First-principles data

amorphous Al2O3 film surface with an areal OH density of 7.2/nm², inhibitor layer of trichloro(propyl)silane (bound by Si(nPr)Cl3 + H* → SiC3H7Cl2* + HCl), surface cell area 1.11 nm², 0.9 molecules nm⁻² by r²SCAN+rVV10 (remark: one patch of a glass that a learned potential made; the slab has a lower form) → mean Si–O bond distance between adsorbate and surface 1.57 Å, mean fragment charge (Bader) for the largest adsorbed piece of a molecule 0.80 e, dipole moment change per cell with respect to the uninhibited surface (positive end outward = positive) -0.08 e Å
α-cristobalite SiO2(101) with 4.9 single silanols per nm², inhibitor layer of (dimethylamino)trimethylsilane (bound by SiMe3(NMe2) + H* → SiC3H9* + C2H7N), 1.63 nm² cell, 0.6 molecules per nm² by r²SCAN+rVV10 → mean Si–O bond distance between adsorbate and surface 1.67 Å, mean fragment charge (Bader) for the largest adsorbed piece of a molecule 0.88 e, dipole moment change per cell with respect to the uninhibited surface (positive end outward = positive) 0.20 e Å
amorphous TiO2 film surface with an areal OH density of 4.1/nm², inhibitor layer of (dimethylamino)trimethylsilane (bound by SiMe3(NMe2) + H* → SiC3H9* + C2H7N), surface cell area 1.46 nm², 0.7 molecules nm⁻² by r²SCAN+rVV10 (remark: one patch of a glass that a learned potential made) → mean Si–O bond distance between adsorbate and surface 1.66 Å, mean fragment charge (Bader) for the largest adsorbed piece of a molecule 0.88 e, dipole moment change per cell with respect to the uninhibited surface (positive end outward = positive) 0.13 e Å